When the Pd_3 cluster on α-cristobalite SiO₂(101) (2.4 OSiMe3/nm², 2.4 OH/nm²) (most stable configuration found, no reaction with the surface) is calculated with r2SCAN+rVV10 (remark: this method missed its lab check; may include a change of the surface itself; an atom lies within the surface; rests on an intact structure that is metastable against reacting with the surface; this method wrongly makes the bulk metal magnetic; the flat form isn't level), the E_f/atom, referenced to the bulk metal is 2.26 eV. We ran rev-vdW-DF2 on the clean InP(110) surface with an adsorbed Pt_2 cluster (lowest-energy structure found, surface reactions included) (remark: the same calculation in r2SCAN+rVV10 missed its lab check; may include a change of the surface itself; an atom lies within the surface; it reacts with the surface, and a lower structure may well be missing) and found that its E_f/atom, referenced to the bulk metal is 0.16 eV. We ran rev-vdW-DF2 on Re3 adsorbed on single-layer 1T-SnS₂ (lowest-energy structure found, surface reactions included) (remark: the same calculation in r2SCAN+rVV10 missed its lab check; it reacts with the surface, and a lower structure may well be missing) and found that its E_f/atom, referenced to the bulk metal is 1.25 eV and its E_bind per atom, free-atom reference (positive = stable) is 6.83 eV. When a 2-atom Al cluster on β-Si3N4(10-10) with 4.5 NH2 and 4.5 NH per nm² (lowest form found, unreacted with the surface) is calculated with r2SCAN+rVV10 (remark: this method missed its lab check), the E_f/atom, referenced to the bulk metal is 1.91 eV and the E_bind per atom, free-atom reference (positive = stable) is 1.83 eV. When a 5-atom Au cluster on TiN(111), with a full layer of F in the places of the next N (lowest form found, unreacted with the surface) is calculated with r2SCAN+rVV10 (remark: this method missed its lab check; a larger cell may hold a lower, longer shape; an idealized termination), the E_f/atom, referenced to the bulk metal is 1.74 eV and the E_bind per atom, free-atom reference (positive = stable) is 2.08 eV. When a supported Ni_6 cluster on a single layer of MoTe₂ (most stable configuration found, no reaction with the surface) is calculated with rev-vdW-DF2 (remark: the same calculation in r2SCAN+rVV10 missed its lab check; an atom lies within the surface; rests on an intact structure that is metastable against reacting with the surface), the E_f/atom, referenced to the bulk metal is 1.43 eV and the energy cost of dividing into two surface-bound clusters with 4 and 2 atoms is -1.99 eV. We ran r2SCAN+rVV10 on a 5-atom Re cluster on monolayer WS2 (lowest form found, unreacted with the surface) (remark: this method missed its lab check) and found that its E_f/atom, referenced to the bulk metal is 3.62 eV and its E_bind per atom, free-atom reference (positive = stable) is 4.34 eV.